First-principles data

crystal, space group, system, functional, remark, result
Pt₁₂AgZn₃, #123, "neutral platinum vacancy (site 3 of 5), periodic cell with 32 atoms", r2SCAN+rVV10, -, D(E) averaged from about 0.4 eV below to about 0.4 eV above EF 0.722 states/eV per atom
UAu₂Sn, #166, "lead incorporated on the tin sublattice, substitution level 1/8", DFT-LDA, -, D(E) averaged from about 0.4 eV below to about 0.4 eV above EF 1.899 states/eV per atom; net spin magnetisation per cell 0.000 μ_B; largest atomic spin magnetic moment 1.956 μ_B
hP12-WB2, P63/mmc, -, AM05, -, D(E) averaged from about 0.4 eV below to about 0.4 eV above EF 0.264 states/eV per atom
Hf₄ZrCN₄, #107, -, AM05, doubtful, D(E) averaged from about 0.4 eV below to about 0.4 eV above EF 0.256 states/eV per atom
Ca₂PdZn₇, #21, "strontium incorporated on the calcium sublattice, substitution level 1/6", SOGGA, doubtful, D(E) averaged from about 0.4 eV below to about 0.4 eV above EF 0.397 states/eV per atom
Cu₂ZnAsS₄, #121, -, GGA-PBEsol, -, D(E) averaged from about 0.4 eV below to about 0.4 eV above EF 0.320 states/eV per atom
CaTcF6, Fm-3m, "neutral Ca vacancy, 32-atom cell", GGA-PBEsol, "doubtful: the average over energy may be far from the value at the Fermi level itself, and can even change the other way", D(E) averaged from about 0.4 eV below to about 0.4 eV above EF 1.047 states/eV per atom
SrLa3Au4, P4/mmm, "neutral La vacancy (site 1 of 3), 32-atom cell", HISS, -, D(E) averaged from about 0.4 eV below to about 0.4 eV above EF 0.630 states/eV per atom